Computed values

With LDA, we obtain for BrCs2N3 (space group P4/mbm) a calculated bandgap of 3.8 eV.
Calculations on CrFe2Mn (space group Fm-3m) with PBEsol+SOC (remark: doubtful) yield a calculated bandgap of 0.0 eV.
Calculations on Ag2GdIn (space group Pm-3m) with HSE06 yield a calculated bandgap of 0.0 eV.
Calculations on CdClI (space group P21/m) (+3.6% uniaxial deformation along [001]) with HSE06+D3 yield a calculated bandgap of 3.3 eV.
With PBEsol, we obtain for ordered RhCoHgAl0.75Ga0.25 (space group P-43m) a calculated bandgap of 0.0 eV.
With HSE06+D3(BJ), we obtain for Se8TaW3 (space group P-6m2) (+1% uniaxial deformation along [11-20]) a calculated bandgap of 0.0 eV.
With HSE03, we obtain for ordered Mg2Sn0.5Si0.5O4 (space group P3m1) (+1% uniaxial deformation along [1-100]) a calculated bandgap of 4.5 eV.
Calculations on C16H11ClO (space group P1) (under biaxial strain of +1% in the (001) plane) with mBEEF yield a calculated bandgap of 2.5 eV.
Calculations on ordered Al0.25Sc0.5In0.25N (space group P2/m) with B3LYP yield a calculated bandgap of 3.0 eV.
Calculations on Al3NbRu4 (space group Cmmm) (under biaxial strain of +1.6% in the (100) plane) with LDA yield a calculated bandgap of 0.0 eV.
Calculations on D03 Fe3Si (-4.5% uniaxial deformation along [111]) with PBEsol yield a calculated bandgap of 0.0 eV. When unstrained Fe3Si (Fm-3m) is measured, the band gap is 0 eV (metallic, no gap).
With HSE06, we obtain for CoMoNb (space group Cm) (Cm site ordering) a calculated bandgap of 0.0 eV.
With r2SCAN, we obtain for C6H6Se4 (space group P21) (at 1.5 GPa) a calculated bandgap of 0.9 eV.
With PBEsol, we obtain for Cr6Fe7 (space group R-3m) (remark: doubtful) a calculated bandgap of 0.0 eV.
Calculations on Ba2NiPtS6 (space group P3m1) with MN15-L yield a calculated bandgap of 0.3 eV.
Calculations on Hf2S8TiV (space group P-3m1) with r2SCAN+D3(BJ) yield a calculated bandgap of 0.0 eV.